C on O's site with added H near the interface of amorphous Al2O3 on bixbyite In2O3(001), 0.4 Å into the amorphous Al2O3 from interface 1 by r²SCAN (remark: one site in one model; the defect moves or rebonds away from this site; the passivant doesn't stay bonded at the defect; a nearby site is lower; a lower state of another sort isn't counted; includes a wider rearrangement of the stack; an unsure charge correction; its depth differs with its charge; not checked against measurements) -> binding energy (positive if bound) relative to interstitial H 7.3 Å into the bixbyite In2O3 (Fermi level at the VBM of bixbyite In2O3) 0.16 eV